| Crystal | Space group | Functional | Result |
|---|---|---|---|
| LiNiCl4 | P-1, #2 | r2SCAN+U+rVV10 | exfoliation energy 14.4 meV/Å²; exfoliation energy 51 meV/atom; layer ionisation energy 7.92 eV; layer electron affinity 7.39 eV |
| C10H14Cu2I2N4Se2 | P2_1/c, #14 | r2SCAN+rVV10 | exfoliation energy 21.1 meV/Å²; exfoliation energy 26 meV/atom; layer ionisation energy 3.08 eV |
| zirconium selenite | P-3m1, #164 | r2SCAN+rVV10 | exfoliation energy 17.5 meV/Å²; exfoliation energy 52 meV/atom; layer ionisation energy 6.43 eV; layer electron affinity 1.74 eV |
| Tl2SrO2 | R-3m, #166 | r2SCAN+rVV10 | exfoliation energy 23.6 meV/Å²; exfoliation energy 53 meV/atom; layer ionisation energy 5.40 eV; layer electron affinity 2.75 eV |
| C6H12CaO12Zn | C2/c | r2SCAN+rVV10 | exfoliation energy 20.2 meV/Å²; exfoliation energy 31 meV/atom; exfoliation energy without relaxing the layer 36.3 meV/Å²; layer ionisation energy 6.68 eV |
| Y2CoC | Immm, #71 | r2SCAN+rVV10 | exfoliation energy 120.6 meV/Å²; exfoliation energy 387 meV/atom; layer states at Fermi level 0.69 per eV per atom; layer work function 3.47 eV; layer net moment 2.07 μB per formula unit |
| FeVCl6 | C2/c, #15 | r2SCAN+U+rVV10 | exfoliation energy 12.4 meV/Å²; exfoliation energy 50 meV/atom; layer ionisation energy 7.35 eV; layer electron affinity 5.97 eV |
| ScTeCl | Pmmn, #59 | r2SCAN+rVV10 | exfoliation energy 12.6 meV/Å²; exfoliation energy 47 meV/atom; exfoliation energy from a better stacking 13.3 meV/Å² |
| CePuBr6 | C2/m, #12 | r2SCAN+rVV10 | exfoliation energy 13.1 meV/Å²; exfoliation energy 81 meV/atom; layer ionisation energy 5.74 eV |
| TiTeSe4 | C2/m, #12 | r2SCAN+rVV10 | exfoliation energy 17.7 meV/Å²; exfoliation energy 74 meV/atom; exfoliation energy from a better stacking 19.1 meV/Å² |
| Ba2RhIr | R3m, #160 | r2SCAN+rVV10 | exfoliation energy 30.2 meV/Å²; exfoliation energy 126 meV/atom; layer states at Fermi level 0.91 per eV per atom; layer work function 2.47 eV; layer net moment 0.92 μB per formula unit |
| Mn2Ga2Se5 | P-3m1, #164 | r2SCAN+rVV10 | exfoliation energy 16.3 meV/Å²; exfoliation energy 23 meV/atom; layer ionisation energy 4.42 eV; layer electron affinity 4.03 eV |
| V3IBr7 | Cm, #8 | r2SCAN+U+rVV10 | exfoliation energy 12.9 meV/Å²; exfoliation energy 58 meV/atom; layer step in vacuum level 0.18 eV; layer net moment 7 μB per formula unit |
| CoAu2F8 | C2/m, #12 | r2SCAN+U+rVV10 | exfoliation energy 37.8 meV/Å²; exfoliation energy 98 meV/atom; layer states at Fermi level 0.14 per eV per atom; layer work function 7.51 eV; layer net moment 3.77 μB per formula unit |
| Ba8Pd3Ag | R-3m, #166 | r2SCAN+rVV10 | exfoliation energy 33.3 meV/Å²; exfoliation energy 208 meV/atom; layer states at Fermi level 0.96 per eV per atom; layer work function 2.38 eV; layer thickness between outermost nuclei 3.35 Å |
| CrSe2 | P63/mmc | r2SCAN+rVV10 | exfoliation energy 21.4 meV/Å²; exfoliation energy 67 meV/atom; layer ionisation energy 5.95 eV; layer electron affinity 5.43 eV |